| Crystal | Case | Method | Remark | Shortest I(adsorbate)-Ta(surface) bond length [Å] | Largest change in d(I–C) from the free to the adsorbed molecule [Å] | Largest change in carbon-carbon bond length on adsorption [Å] | Largest change in d(C–H) from the free to the adsorbed molecule [Å] |
|---|---|---|---|---|---|---|---|
| EtI adsorbed on bare θ-TaN(0001), ending in Ta | coverage 1.12 per nm², intact | r2SCAN+rVV10 | the surface is metastable, as it has a lower form; at best metastable, as a reacted form is lower in r2SCAN+rVV10 | 2.79 | 0.148 | -0.010 | 0.009 |